r2SCAN gives an O atom (bonded to 1 In and 2 Zn; 3.38 Å from the defect) at interstitial H (charge -1; as a hydroxyl; nearest metals Zn at 2.4 Å, In at 2.7 Å, Ga at 3.0 Å, Zn at 3.4 Å and Zn at 4.0 Å) in reduced-density amorphous InGaZnO$_4$ (ρ = 4.75 g cm⁻³) (remark: not checked against measurements; a learned potential made the glass; metals trap two of the electrons, and in HSE06 such forms are almost never as stable as charge +1; includes a lasting rearrangement of the glass; without the cell's charged background, about 0.2 eV higher per unit of positive charge; with the core hole its sign may differ) an initial-state O 1s core-level binding energy shift relative to the O average in the defect-free film of -0.29 eV and an initial-state O 1s core-level binding energy shift relative to the same atom in the defect-free structure of -0.45 eV.